crystal & symmetry & case & functional & result \\
\hline
C4 Ta3 V1 & No. 221 & [001] axis strained by +1.6%, remaining dimensions unchanged & AM05 & electronic density of states near the Fermi level (within about 0.2 eV) 0.451 states/eV per atom \\
Hf1 S2 Ta1 Te2 & No. 156 & - & MS-PBEl & electronic density of states near the Fermi level (within about 0.2 eV) 0.544 states/eV per atom \\
Ge2 Ta2 W1 & No. 127 & (001) in-plane biaxial strain of +1.5% & mBEEF & electronic density of states near the Fermi level (within about 0.2 eV) 0.559 states/eV per atom \\
Al4 Co1 Nb1 Ni2 & No. 123 & - & MS-B86bl & electronic density of states near the Fermi level (within about 0.2 eV) 0.391 states/eV per atom; spin polarization P close to the Fermi level -16.90 %; largest atomic spin magnetic moment 1.246 μ_B \\
Sc3Au4 & I4/mmm & - & LDA & electronic density of states near the Fermi level (within about 0.2 eV) 0.889 states/eV per atom \\
Ag6 Cu2 In1 & No. 71 & - & SOGGA11 & electronic density of states near the Fermi level (within about 0.2 eV) 0.325 states/eV per atom \\
Co1 Nb1 Si4 Ti2 & No. 47 & - & PBEsol & electronic density of states near the Fermi level (within about 0.2 eV) 0.809 states/eV per atom \\
Nb3 Ru1 & No. 63 & +3% biaxial (001) strain at constant perpendicular cell length & r2SCAN+rVV10 & electronic density of states near the Fermi level (within about 0.2 eV) 0.579 states/eV per atom \\